First-principles data

With DFT (PBEsol), we obtain for the (110) surface of Rb2CaBr4 [C2/m] (8.2 Å film) an electron affinity (EA) of 2.09 eV.
With SOGGA11, we obtain for zirconium titanium tantalum germanide (Zr3TiTa4Ge4) [No. 38] an E_f of -0.71 eV/atom.
Calculations on the (11-20) surface of RbMnVCl6 [P312] (6.3 Å film) with HSE06 hybrid DFT yield a largest local spin magnetic moment μ_spin of 4.453 Bohr magnetons.
Calculations on B_{C} (site 1 of 2) in ruthenium tetracarbonyl (RuC4O4) [No. 72] (1 out of 16) with r2SCAN meta-GGA (remark: doubtful: it includes the strain energy of another functional's geometry) yield a substitution energy E_sub of -0.06 eV.
Calculations on the (100) surface of MgAg2GeO4 [I-4] (12.5 Å film) with TM yield an ionisation energy of 6.00 eV.
Calculations on silver copper fluoride (AgCuF3) [No. 62] with DFT (PBEsol) yield a G_Hill of 21.59 GPa, a modulus of elasticity (Hill average) of 60.43 GPa, a ν_VRH of 0.400, an isotropic aggregate V_P of 4.533 km s⁻¹, a shear sound speed (polycrystalline) of 1.853 km s⁻¹ and a Debye temperature from elastic constants of 272.3 K.
Calculations on the (10-10) facet of intermetallic Ba2LaAg6 [No. 191] (film thickness 7.2 Å) with DFT (PBEsol) yield an E_surf of 0.75 J/m².
With r2SCAN meta-GGA, we obtain for intermetallic Ca3Pd2Au [No. 65] a calculated bandgap energy of 0.00 eV.
With DD-r²SCANH, we obtain for a neutral In vacancy (site 2 of 5) in In5Ga3N8 [Pm] (32-atom cell) a calculated widest gap in the density of states around E_F of 1.339 eV, a calculated occupied-unoccupied gap of 1.339 eV, a M_tot per cell of 3 Bohr magnetons and a largest local spin magnetic moment μ_spin of 0.734 Bohr magnetons.
Calculations on Te substituting for Se (site 1 of 3) in La8As3Se5 [R-3m] (1 in 10) with DFT (PBEsol) yield a substitution energy E_sub of 1.02 eV.
Calculations on Co substituting for V in VRh3 [Pm-3m] (1 in 8) with AM05 yield a N(E) within ~0.4 eV of E_F of 0.886 states/eV per atom, a spin polarization near the Fermi level of -5.15 %, a M_tot per cell of 3.716 Bohr magnetons and a largest local spin magnetic moment μ_spin of 2.051 Bohr magnetons.
Calculations on Ba4TeSe3 [Im-3m] with HSE06 hybrid DFT yield an E_f of -2.02 eV/atom.
With optPBE-vdW, we obtain for Hf_{Nb} in intermetallic TiNbAl2 [No. 123] (1 out of 8) a substitution energy E_sub of 0.01 eV.
Calculations on the (100) facet of Rb4OBr2 [No. 139] (film thickness 5.4 Å) with r2SCAN meta-GGA yield an electron affinity (EA) of 1.02 eV.
Calculations on rubidium silver iodide (RbAgI2) [No. 119] with DFT (PBEsol) yield an E_f of -0.99 eV/atom.
Calculations on Au_{Pt} in PtN2O2 [No. 166] (1 out of 7) with DD-RSH-CAM yield a calculated occupied-unoccupied gap of 2.208 eV, a M_tot per cell of 1 Bohr magnetons and a largest local spin magnetic moment μ_spin of 0.272 Bohr magnetons.
With rev-vdW-DF2, we obtain for the (100) surface of Pd8SnAs2 [P-1] (13.4 Å film) a WF of 5.02 eV.
Calculations on a 2D sheet of ordered In0.75Ga0.25Se [No. 6] (1L) with rev-vdW-DF2 (remark: doubtful) yield an electron affinity (EA) of 4.72 eV.
With r2SCAN meta-GGA, we obtain for N_{i}^{0} in intermetallic Hf2V3Co [No. 166] (24-atom simulation cell) a N(E) within ~0.4 eV of E_F of 0.904 states/eV per atom.
With HSE06 hybrid DFT, we obtain for the (010) facet of Hg4MgSeTe4 [No. 44] (film thickness 4.6 Å) an electron affinity (EA) of 3.79 eV.
Calculations on the (010) facet of intermetallic Ni3CuSn3 [No. 8] (film thickness 8.1 Å) with DFT-LDA (remark: doubtful: it includes the strain energy of another functional's geometry) yield an E_surf of 1.31 J/m².
With DFT (PBEsol), we obtain for the (010) surface of PtAuAg2 [C2/m] (8.5 Å film) an E_surf of 1.46 J/m².
Calculations on the (010) facet of intermetallic FeCoPt2 [No. 8] (film thickness 4.0 Å) with vdW-DF-cx yield a magnetic moment of 1.49 μ_B/atom.
With r2SCAN meta-GGA, we obtain for the (110) surface of TiNiZnIn [F-43m] (8.7 Å film) a WF of 4.61 eV.